First-principles data

crystal	method	remark	result
amorphous 56.2Ta2O5·43.8SrO	r²SCAN with HSE06's shift	a learned potential made the glass	theoretical Tauc gap 4.839 eV; optical constant n at 633 nm 1.996
amorphous 79.5ZrO2·13.9Y2O3·6.6Nb2O5	r²SCAN with HSE06's shift	a learned potential made the glass	theoretical Tauc gap 4.617 eV; optical constant n at 633 nm 2.163
amorphous 47.1Ta2O5·29.4ZrO2·23.5TiO2	r²SCAN with HSE06's shift	a learned potential made the glass	theoretical Tauc gap 4.568 eV; optical constant n at 633 nm 2.179
amorphous Si75Ti14Ca11 oxide	r²SCAN with HSE06's shift	a learned potential made the glass	theoretical Tauc gap 5.059 eV; optical constant n at 633 nm 1.591
amorphous Sb36Te38Se26	r²SCAN with HSE06's shift	a learned potential made the glass; this method failed a lab check: Tauc gap, between like materials	theoretical Tauc gap 0.855 eV
amorphous As10Te90 (at.%)	r²SCAN with HSE06's shift	a learned potential made the glass; this method failed a lab check: Tauc gap, between like materials	theoretical Tauc gap 0.561 eV
amorphous 48.2ZrO2·20.5Al2O3·31.3HfO2	r²SCAN with HSE06's shift	a learned potential made the glass	theoretical Tauc gap 5.368 eV; optical constant n at 633 nm 2.014
amorphous 71HfO2·16.1La2O3·12.9Ta2O5	r²SCAN with HSE06's shift	a learned potential made the glass	theoretical Tauc gap 5.068 eV; optical constant n at 633 nm 2.093
amorphous 50.9B2O3·24.6K2O·24.6SiO2	r²SCAN with HSE06's shift	a learned potential made the glass	theoretical Tauc gap 6.713 eV; optical constant n at 633 nm 1.471
amorphous Ge22Te55Se23	r²SCAN with HSE06's shift	a learned potential made the glass; this method failed a lab check: Tauc gap, between like materials	theoretical Tauc gap 0.853 eV
amorphous Ta51Ga49 oxide	r²SCAN with HSE06's shift	a learned potential made the glass	theoretical Tauc gap 4.791 eV; optical constant n at 633 nm 1.966
amorphous Ge44Sb25Se31	r²SCAN with HSE06's shift	a learned potential made the glass; this method failed a lab check: Tauc gap, between like materials	theoretical Tauc gap 0.417 eV